First-principles data

Crystal  Space group  Theory  Result
In₂TeSe  P6̄m2  a fit to the RPA's screening (on r²SCAN's bands)  screening wavenumber 1.14 Å⁻¹
NaAlPH  P6₃mc  r²SCAN  shear elastic modulus 31 GPa; Young's modulus E 75 GPa